First-principles data

## Fe2CoNi (P4/mmm, No. 123)
MEAM (force field) results
remark: without LO-TO splitting
highest phonon wavenumber at q = 0 (without LO–TO splitting): 282 1/cm